Calculated properties

| Compound | Space group | Case | Functional | Remark | Calculated band gap [eV] |
|---|---|---|---|---|---|
| Ag-Al compound Ag₅Al | - | (10-10) film, t_film ≈ 9 Å, surface ∥ parent {11-20}_hex | HSE03 | - | 0.00 |
| nickel zinc oxide (Ni₄ZnO₅) | Immm, No. 71 | (001) slab, 7.3-Å-thick slab | hybrid DFT (HSE06) | not the ground state; doubtful | 1.26 |